Q: What does TPSS give for substitutional vanadium on the chromium site in NaCrSe₂ (R3̄m) (1 in 7)?
A: The total spin magnetic moment of the cell is 20 μ_B and the largest local magnetic moment (spin contribution) is 3.045 μ_B.